Simulation summary

- triclinic Cd12S10TeSe [P1, #1]: r²SCAN average distance between Te and its 4 nearest neighbours 2.774 Å
- orthorhombic Li4TeSeO8 [Amm2, #38]: PBEsol average distance between Te and its 4 nearest neighbours 1.836 Å